Calculated properties

clean Ru(0001) surface, HfCl4 adsorbed on a full inhibitor layer of octylphosphonic acid (bound by OctPO3H2 → PC8H18O3* + ½ H2; 5.7 per nm²), less one molecule per cell,, slab cell with a surface area of 1.57 nm²
functional: r2SCAN+rVV10
remark: the adsorbed precursor has a lower state, perhaps behind a barrier; the reference layer relaxed to a lower form
shortest hafnium–hydrogen distance, from the molecule to an inhibitor: 3.22 Å
precursor Hf height above the top non-hydrogen atom of the undisturbed layer: -0.3 Å
net Bader charge of the adsorbed molecule: -0.05 e

amorphous HfO<sub>2</sub> surface with an OH density of 6.7 nm⁻², tetrakis(dimethylamido)hafnium adsorbed on a full inhibitor layer of phenylphosphonic acid (bound by PhPO3H2 + OH* → PC6H5O3* + H* + H2O; 3.3 per nm²), less one molecule per cell,, slab cell with a surface area of 1.19 nm²
functional: r2SCAN+rVV10
remark: one patch of a glass that a learned potential made
shortest hafnium–hydrogen distance, from the molecule to an inhibitor: 2.96 Å
precursor Hf height above the top non-hydrogen atom of the undisturbed layer: 0.0 Å
net Bader charge of the adsorbed molecule: 0.01 e